orthorhombic BaGe2; r2SCAN; density: 5.00 g/cm³; energy above competing phases: -60 meV/atom; cohesive energy: 3.89 eV/atom [expt.: density 5.14 g/cm³ (orthorhombic BaSi2 type)]
ordered Sr0.5Ca0.5Pb3 (P4/mmm, no. 123); r2SCAN; density: 9.32 g/cm³; energy above competing phases: 8 meV/atom; cohesive energy: 3.02 eV/atom; states at Fermi level: 0.28 per eV per atom